DFT results

When CuBe<sub>2</sub>AlO<sub>4</sub> (P-3m1, no. 164) is calculated with r2SCAN+U, the magnetization M is 0.0 μ_B/atom.

When Rb4Al2O5 (P21/c) is calculated with r2SCAN, the magnetization M is 0.0 μ_B/atom.

When Ag2CdGeTe4 (I-42m) is calculated with r2SCAN, the magnetization M is 0.0 μ_B/atom.

When pyrochlore Bi<sub>2</sub>Rh<sub>2</sub>O<sub>7</sub> is calculated with SCAN (remark: the magnetic order is undecided), the magnetization M is 0.0 μ_B/atom.

When NaSr<sub>2</sub>SbS<sub>4</sub> (Cm, no. 8) is calculated with r2SCAN+rVV10, the magnetization M is 0.0 μ_B/atom.

When TiWO<sub>4</sub> (Cmmm, no. 65) is calculated with r2SCAN+U, the magnetization M is 0.0 μ_B/atom.

We ran r2SCAN+rVV10 on KNaLi<sub>2</sub>Mg<sub>2</sub>Si<sub>2</sub>S<sub>8</sub> (P-4, no. 81) and found that its magnetization M is 0.0 μ_B/atom.

We ran PBE0 on SrAcGaTiO<sub>6</sub> (P4<sub>2</sub>/mmc, no. 131) and found that its magnetization M is 0.0 μ_B/atom.